gaseous Rh(NMe2)2⁺, singlet, cation of: bis(dimethylamido)rhodium; ωB97M-V//ωB97X-D3(BJ) (remark: a ground state's spin is unsure; spin-contaminated); Eel(S = 1) − Eel(S = 0): 0.10 eV; E_elec(quintet) − E_elec(singlet): 0.26 eV
gaseous RuOCl2, name: dichlorooxoruthenium; r²SCAN-D4//ωB97X-D3(BJ) (remark: a ground state's spin is unsure); Eel(S = 1) − Eel(S = 0): -0.03 eV
gaseous PtBr3⁺, singlet, cation of: platinum tribromide; B2GP-PLYP-D3(BJ)//ωB97X-D3(BJ); Eel(S = 1) − Eel(S = 0): 0.42 eV
gaseous WCp(CO)⁻, singlet, anion of: carbonyl(cyclopentadienyl)tungsten; B2GP-PLYP-D3(BJ)//ωB97X-D3(BJ) (remark: a ground state's spin is unsure; the ion may have a lower form); Eel(S = 1) − Eel(S = 0): 0.07 eV; E_elec(quintet) − E_elec(singlet): 0.27 eV
gaseous RuH(CO)2⁻, singlet, anion of: dicarbonylhydridoruthenium; PBE0-D3(BJ)//ωB97X-D3(BJ); Eel(S = 1) − Eel(S = 0): 0.42 eV
gaseous Ta(O)H2⁺, singlet, cation of: dihydridooxotantalum; r²SCAN-D4//ωB97X-D3(BJ); Eel(S = 1) − Eel(S = 0): 0.31 eV
gaseous TaO(OMe), name: methoxooxotantalum; PBE0-D3(BJ)//ωB97X-D3(BJ); Eel(S = 1) − Eel(S = 0): 0.29 eV
gaseous RuOF2, name: difluorooxoruthenium; ωB97M-V//ωB97X-D3(BJ); Eel(S = 1) − Eel(S = 0): 0.16 eV